Simulation summary

Si at the Σ3 STGB (boundary plane (111), tilt axis [1-10]) in bcc W, interstitial, 5.75 solute atoms per nm²; PBEsol + SOC + Landauer transport (remark: the same calculation in r2SCAN missed its lab check on pure metals' clean boundaries; the solute changed the boundary's structure; may not be converged); Δγ_GB (specific resistance change from the clean GB): 0.7 fΩ m²; specific resistance (resistance × area): 2.14 fΩ m²; mean probability of electron backscattering at the interface: 62.9 %; area-normalized Landauer conductance: 0.2935 ×10¹⁵ S/m²